Calculated properties

- gas-phase dissociative ionization e⁻ + SiEt3Cl → SiEt2Cl + C2H5⁺ + 2 e⁻: B2GP-PLYP-D3(BJ)//ωB97X-D3(BJ) (remark: not checked against measurements) thermochemical threshold energy at 0 K 11.80 eV
- gas-phase ion-pair formation e⁻ + AsCl2(OtBu) → AsCl(OtBu)⁺ + Cl⁻ + e⁻: B2GP-PLYP-D3(BJ)//ωB97X-D3(BJ) (remark: not checked against measurements) thermochemical threshold energy at 0 K 7.12 eV
- gas-phase dissociative electron attachment e⁻ + WCl5(SMe) → WCl4(SMe)⁻ + Cl: ωB97M-V//ωB97X-D3(BJ) (remark: not checked against measurements; far from the other functionals) thermochemical threshold energy at 0 K -1.63 eV
- gas-phase dissociative ionization e⁻ + Ta(NtBu)(NEtMe) → Ta(NtBu) + NEtMe⁺ (rearranged) + 2 e⁻: B2GP-PLYP-D3(BJ)//ωB97X-D3(BJ) (remark: not checked against measurements) thermochemical threshold energy at 0 K 9.03 eV
- the gas-phase dissociative electron attachment e⁻ + Si2HCl5 → Si(SiCl3)Cl2⁻ + H, parent molecule: pentachlorodisilane: CCSD(T)//ωB97X-D3(BJ) (remark: not checked against measurements) thermochemical threshold energy at 0 K 0.64 eV
- the gas-phase dissociative ionization e⁻ + GaMe2(NEt2) → GaMe(NEt2)⁺ + CH3 + 2 e⁻: PBE0-D3(BJ)//ωB97X-D3(BJ) (remark: not checked against measurements) thermochemical threshold energy at 0 K 8.82 eV
- gas-phase dissociative ionization e⁻ + GeMe3Br → GeMe2Br⁺ + CH3 + 2 e⁻: ωB97M-V//ωB97X-D3(BJ) (remark: not checked against measurements) thermochemical threshold energy at 0 K 10.22 eV
- gas-phase ion-pair formation e⁻ + MeCH=NH → CH3CNH⁺ + H⁻ + e⁻, parent molecule: ethanimine: PBE0-D3(BJ)//ωB97X-D3(BJ) (remark: not checked against measurements) thermochemical threshold energy at 0 K 9.63 eV